* CdO (P4₂/mnm, #136), (001) face, 5.4 Å slab: PBEsol ionization energy 5.55 eV
* Sn₂GePb (P3m1, #156), (112̄0) face, 4.6 Å slab: PBE surface energy 0.35 J/m2
* NbWMo₂Se₈ (P6̄m2, #187), bismuth on the selenium site (BiSe) (site 4 of 4), sublattice concentration 1/24: LDA (remark: doubtful: it includes the strain energy of another functional's geometry) substitution energy 2.46 eV
* In₄Te₂SeS (P3m1, #156), neutral missing tellurium atom (VTe) (site 2 of 2), cell size N_atoms = 32: PBE+D3(BJ) mean outward shift of the defect site's first shell of neighbours -0.338 Å, largest shift of a host atom 0.355 Å
* lautite (CuAsS) (Pnma), (010) surface, 3.8 Å film: r²SCAN (remark: doubtful: it includes the strain energy of another functional's geometry) surface energy 0.42 J/m2
* Ba₃SiO₅ (I4/mcm, #140): PBE (remark: doubtful: it includes the strain energy of another functional's geometry) energy of formation -2.80 eV/atom
* GaAl2As2P (P3m1), (11-20) surface, 4.0 Å film: PBEsol surface energy 0.67 J/m2
* YAs, (001) film, t ≈ 12 Å, outermost Y atoms replaced with La: HSE06 (remark: doubtful: the step to a band edge, which was taken from another method's bands, may not hold here) calculated band gap 0.00 eV
* HgZnSnS4 (I-4): PBEsol volume 23.8 Å³/atom
* CdZn₅S₃Se₃ (P3m1, #156), neutral missing zinc atom (VZn) (site 3 of 5), 36-atom cell, chemical potentials of the pure elements: r²SCAN defect formation energy 4.34 eV
* In₂Al₂P₃As (Amm2, #38), neutral arsenic on the aluminum site (AsAl) (next to 4 P), cell size N_atoms = 32: HSE06@PBE calculated widest gap near the Fermi level 0.821 eV, calculated gap between filled and empty levels 0.821 eV
* ordered WS₁.₅Se₀.₅ (P3m1, #156), neutral sulfur on the tungsten site (SW) (next to 6 S), cell size N_atoms = 24: r²SCAN+D3(BJ) (remark: doubtful: the moment doesn't fit the electron count, so bands are partly filled on this k-mesh) net spin moment of the cell 1.126 μB, largest spin moment on one atom 0.181 μB
* In₃AlGa₂P₃As₃ (Cm, #8): PET-OMAD-S (machine-learned potential) energy of formation -0.25 eV/atom
* zinc-blende InP, (110) face, 6.2 Å slab: PBEsol surface energy 0.73 J/m2; vs experiment: surface energy = 0.86 J/m² ((110) face, fracture surface energy)
* C11b MoSi₂, (001) face, 15.7 Å slab: PBEsol calculated band gap 0.00 eV
* SiGe5 (I-4m2), (100) surface, 8.0 Å film, hydrogen-capped: PBEsol calculated band gap 1.08 eV
* zinc-blende CuCl, (110) face, 11.5 Å slab: HSE06 (remark: doubtful: the cells may differ in a second way, such as a distortion that only some of them made, so their differences needn't come from the stated change) calculated band gap 3.08 eV; vs experiment: bulk CuCl (sphalerite, F-43m): band gap = 3.4 eV (4.2 K, direct)
* HfWCN (P3m1, #156), (112̄0) face, 5.9 Å slab: PBEsol surface energy 3.04 J/m2
* ordered Sn₀.₅Si₀.₅O₂ (Pmn2₁, #31), (100) face, 8.9 Å slab: r²SCAN electron affinity 5.71 eV
* NiSi2 (Fm-3m), (111) surface, 9.3 Å film: PBE work function 4.42 eV; vs experiment: NiSi2 (Fm-3m): work function = 5.03 eV
* SnGeS2Se2 (Pm), sheet, 2 layers: PBE+D3(BJ) cleavage energy 0.37 J/m2
* PbSn3O8 (Cmmm): SevenNet-0 (machine-learned potential) shear modulus (Hill average) 65.13 GPa, Young's modulus (Hill average) 170.9 GPa
* Al₃As₂Sb (Imm2, #44), (010) face, 12.5 Å slab: PBE ionization energy 4.85 eV
* MgHfP₂ (R3̄m, #166): LDA density of states within about 0.4 eV of the Fermi level 0.196 states/eV per atom